- chlorinated (-111) surface of monoclinic HfO2 with terminal and bridging Cl coverages of 2.3 and 6.9 nm⁻², respectively, reaction Cl* + MoO2Cl2 → MoO2Cl3* (bound by one of its O in the place of that Cl), lateral cell area: 1.31 nm²: rev-vdW-DF2//r2SCAN+rVV10 (remark: r2SCAN+rVV10 missed its lab check on barriers; includes the strain of a crowded layer) activation barrier relative to the adsorbed state 0.66 eV, transition-state level, with the zero of energy at the separated reactants 0.28 eV
- Cu(111) (clean surface), reaction RuO4 → RuO3* + O* at a full inhibitor layer of isopropanol (bound by iPrOH → C3H7O* + ½ H2; 3.4 per nm²), 1.48 nm² surface unit cell, gas-phase pressure of 10 Pa: transition-state theory on optB88-vdW//r2SCAN+rVV10 (remark: not checked against measurements; the inhibitors move aside, over an unknown barrier; the product can fall back, so it assumes a further step that takes 1 s; with estimated vibrations) log₁₀ of the net reaction rate per surface site (s⁻¹) at 150 °C, side reactions ignored -2.8, log₁₀ of the net reaction rate per surface site (s⁻¹) at 250 °C, side reactions ignored -2.2, log₁₀ of the net reaction rate per surface site (s⁻¹) at 350 °C, side reactions ignored -1.7
- bare TiN(100), reaction [C7H6O]* + Ru(tmm)(CO)3 → [C7H6O]Ru(tmm)(CO)2* + CO (Ru(tmm)(CO)3 = tricarbonyl(trimethylenemethane)ruthenium) at a full inhibitor layer of benzaldehyde (bound by benzaldehyde → benzaldehyde*; 2.2 per nm²), 1.78 nm² cell, gas at 10 Pa: transition-state theory on r2SCAN+rVV10 (remark: not checked against measurements; a higher saddle may lie on the way; an unconfirmed saddle; its electronic state is in doubt; other bonds change too; with estimated vibrations) decadic logarithm of the reverse reaction rate constant, k in s⁻¹, at 250 °C 7.8
- amorphous SiO2 with 4.1 OH/nm², reaction O-H* + Ru(EtCp)2 → O-Ru(EtCp)* + EtCpH (Ru(EtCp)2 = bis(ethylcyclopentadienyl)ruthenium) at a full inhibitor layer of phenol (bound by phenol + OH* → C6H5O* + H2O; 4.1 per nm²), less one molecule per cell,, 1.45 nm² surface unit cell, gas-phase pressure of 10 Pa: transition-state theory on HSE06-D3(BJ)//r2SCAN+rVV10 (remark: not checked against measurements; from a constrained structure, not a true saddle; one patch of a glass that a learned potential made; the slab has a lower form; with estimated vibrations) log10(k/s⁻¹) from the adsorbed state at 250 °C -50.8
- amorphous Al2O3 with 7.2 OH/nm², reaction O-H* + MoCl5 → O-MoCl4* + HCl at a full inhibitor layer of (dimethylamino)dimethyl(3,3,3-trifluoropropyl)silane (bound by SiMe2(C2H4CF3)(NMe2) + H* → SiC5H10F3* + C2H7N; 1.8 per nm²), 1.11 nm² surface unit cell, gas-phase pressure of 10 Pa: transition-state theory on HSE06-D3(BJ)//r2SCAN+rVV10 (remark: not checked against measurements; an unconfirmed saddle; one patch of a glass that a learned potential made; the slab has a lower form; with estimated vibrations) Arrhenius activation energy for reaction from the adsorbed state (400 °C) 1.15 eV, log10(k/s⁻¹) from the adsorbed state at 400 °C 5.1, decadic logarithm of the reverse reaction rate constant, k in s⁻¹, at 400 °C 5.0, log10 of the reaction probability at 400 °C -7.9
- W(110) (clean surface), reaction MoF6 → MoF5* + F* at a full inhibitor layer of butylphosphonic acid (bound by BuPO3H2 → PC4H10O3* + ½ H2; 5.4 per nm²), 1.48 nm² surface unit cell, gas-phase pressure of 10 Pa: transition-state theory on rev-vdW-DF2//r2SCAN+rVV10 (remark: not checked against measurements; each molecule is taken to wait as the bound ion; from a constrained structure, not a true saddle; the adsorbed precursor is ionized, so this holds only at about one per cell; the inhibitors move aside, over an unknown barrier; the product can fall back, so it assumes a further step that takes 1 s; the top may be a constrained point on the way into the layer; with estimated vibrations) log₁₀ of the net reaction rate per surface site (s⁻¹) at 250 °C, side reactions ignored -17.7, log₁₀ of the net reaction rate per surface site (s⁻¹) at 400 °C, side reactions ignored -14.1, log₁₀ of the net reaction rate per surface site (s⁻¹) at 550 °C, side reactions ignored -13.3
- bare Ru(0001), reaction Hf(NMe2)4 → C8H23HfN4* + H* (by C-H scission; Hf(NMe2)4 = tetrakis(dimethylamido)hafnium) at a full inhibitor layer of butyltrihydroxysilane (bound by Si(nBu)(OH)3 → SiC4H11O3* + ½ H2; 5.1 per nm²), less one molecule per cell,, 1.57 nm² cell, gas at 10 Pa: transition-state theory on rev-vdW-DF2//r2SCAN+rVV10 (remark: not checked against measurements; from a constrained structure, not a true saddle; the final products' energy is unknown; the reference layer relaxed to a lower form; with estimated vibrations) log₁₀ of the net reaction rate per surface site (s⁻¹) at 150 °C, side reactions ignored -32.8, log₁₀ of the net reaction rate per surface site (s⁻¹) at 250 °C, side reactions ignored -27.8, log₁₀ of the net reaction rate per surface site (s⁻¹) at 350 °C, side reactions ignored -24.4
- amorphous Si3N4 with 4.3 NH2 and 4.3 NH per nm², reaction N-H* + Mn(EtCp)2 → N-Mn(EtCp)* + EtCpH (Mn(EtCp)2 = bis(ethylcyclopentadienyl)manganese), 1.16 nm² cell: r2SCAN+rVV10 (remark: its edge-sharing tetrahedra may be unusually reactive; one patch of a glass that a learned potential made; the slab has a lower form) interatomic distance across the newly formed Mn–N bond in the relaxed product 1.98 angstrom